First-principles data

transition-state theory on rev-vdW-DF2//r²SCAN+rVV10 gives the reaction SiH2Cl2(g) → SiHCl2* + H* (dissociative adsorption) at the two atoms of one dimer (bare Si and bare Si) on clean strained Si(001)-(2×1), ε_∥ = +3.0% (surface cell area 2.51 nm²) (remark: r2SCAN+rVV10 missed its lab check on barriers) a log10 of the rate constant of crossing the barrier in s⁻¹ (from the adsorbed state, 800 °C) of 10.5 and a log10 of the rate constant of crossing the barrier in s⁻¹ (from the adsorbed state, 1000 °C) of 10.7.